Computed values

Within RPBE, CoNiAlIn (I4/mmm) (remark: doubtful: it includes the strain energy of another functional's geometry) is found to have an energy of mixing from CoNiIn2 and CoNiAl2 in the P4/mmm structure of 84.35 meV/atom.